First-principles data

SbNTe [P21/c] (+1% biaxial strain in the (001) plane) was studied in PET-OMat-S+D3(BJ) (machine-learned potential) (remark: doubtful: it relaxed to a cell whose proportions differ from the given one's by over 8%; without LO-TO splitting), where its highest optical phonon frequency at Γ equals 2406 cm⁻¹.

Ir2PtNi [#119] was studied in HSE06 hybrid DFT (remark: without LO-TO splitting), where its highest optical phonon frequency at Γ equals 238 cm⁻¹.